With PET-OMat-S (machine-learned potential), we obtain for PtGa4 (Ccce, orthorhombic) (remark: doubtful: it relaxed to a cell whose proportions differ from the given one's by over 8%) an enthalpy of formation of -0.3 eV atom⁻¹. Calculations on spinel magnesium gallate with PBEsol yield an enthalpy of formation of -2.2 eV atom⁻¹. Calculations on Pb2SSe (R-3m, rhombohedral) with rev-vdW-DF2 yield an enthalpy of formation of -0.6 eV atom⁻¹. With PBE+D3(BJ), we obtain for HfZrCl8 (P-1, triclinic) an enthalpy of formation of -1.9 eV atom⁻¹. With r2SCAN, we obtain for a nanosheet of hexagonal gallium(II) sulfide (1-layer) (remark: doubtful: it includes the strain energy of another functional's geometry) an enthalpy of formation of -0.8 eV atom⁻¹. Calculations on Hf2CrN3 (P-3m1, trigonal) with rSCAN (remark: doubtful: it includes the strain energy of another functional's geometry) yield an enthalpy of formation of -1.6 eV atom⁻¹. Calculations on HfMn5As4 (Cm) with PBE (remark: doubtful: it includes the strain energy of another functional's geometry) yield an enthalpy of formation of -0.3 eV atom⁻¹. Calculations on Cs2SnPbCl3Br3 (Pm, monoclinic) with SCAN (remark: doubtful: it includes the strain energy of another functional's geometry) yield an enthalpy of formation of -1.6 eV atom⁻¹. In the lab, TiN (Fm-3m) shows a formation enthalpy of -336 kJ/mol (NaCl type, 298 K). With PBE, we obtain for titanium nitride an enthalpy of formation of -1.8 eV atom⁻¹. With PBE, we obtain for GaAl2Sb3 (P3m1) (remark: doubtful: it includes the strain energy of another functional's geometry) an enthalpy of formation of -0.2 eV atom⁻¹. Calculations on a nanosheet of NbMoS4 (Cm, monoclinic) (1-layer) with PBE+D3(BJ) yield an enthalpy of formation of -1.0 eV atom⁻¹. Calculations on InGaSSe (R3m, rhombohedral) with LDA yield an enthalpy of formation of -0.5 eV atom⁻¹.